bare monoclinic ZrO2(-111), ordered monolayer of the carboxylic acid C7H5F9O2 (R-COOH → RCOO* + H*, R = 1H,1H,2H,2H-perfluorohexyl, H* on a surface anion), 3.38 molecules per nm², 3 per cell by optB88-vdW on rev-vdW-DF2 geometries (remark: this kind of calculation missed its lab check; such changes were mostly too negative) → work function shift relative to the uncoated surface, from the vacuum potential step in the absence of band bending 0.17 eV
bare Ta(110) surface, ordered monolayer of the phosphonic acid C2H7O3P (R-PO(OH)2 → RPO3H* + ½ H2, R = ethyl), 4.35 molecules per nm², 1 per cell by BEEF-vdW on rev-vdW-DF2 geometries (remark: this kind of calculation missed its lab check; such changes were mostly too negative) → work function shift ΔΦ on coating -2.48 eV
bare Al(111), ordered monolayer of the thiol C6H5F9S (R-SH → RS* + ½ H2, R = 1H,1H,2H,2H-perfluorohexyl), 2.42 molecules per nm², 1 per cell by BEEF-vdW on rev-vdW-DF2 geometries (remark: this kind of calculation missed its lab check; such changes were mostly too negative; a thicker slab binds a little more weakly) → work function shift ΔΦ on coating -0.50 eV
bare rutile GeO₂(110), ordered monolayer of the sulfonic acid C8H18O3S (R-SO3H → RSO3* + H*, R = octyl, H* on a surface anion), 2.8 molecules per nm², 1 per cell by rev-vdW-DF2 (remark: this kind of calculation missed its lab check; sensitive to the slab's thickness; such changes were mostly too negative) → work function shift relative to the uncoated surface, from the vacuum potential step in the absence of band bending -1.87 eV